First-principles data

* magnesium/gallium arsenide (100) contact: r²SCAN with HSE06 band edges (remark: this method failed a lab check: a barrier's change between two contacts on one III–V crystal; this method failed a lab check: a barrier's change between two nitrides or other such compounds on Si or Ge) electron barrier 0.353 eV, hole barrier 0.872 eV; vs lab value: Mg on GaAs: Schottky barrier for electrons = 0.62 eV (I/V curves), Schottky barrier for holes = 0.55 eV (p-type, I-V)
* Li2SrZn4 in I4/mmm: r2SCAN meta-GGA formation energy -0.19 eV/atom